Computed values

crystal	symmetry	case	theory	electron affinity χ [eV]
UNa2I6	#148	free-standing 2D crystal, 1-layer-thick film	rVV10	5.1